DFT (r2SCAN) predicts that intermetallic Ta4NbSn [C2/m] has a Re ε_r at 633 nm wavelength of 2.8 and an imaginary dielectric function ε_2(633 nm) of 24.
DFT (r2SCAN) predicts that SrIn4Ge2 [Cmmm] has a width of the photon-energy range with hyperbolic dispersion of 0.00 eV and an average interband dielectric loss factor ε″ over the 800–2500 nm band of 58.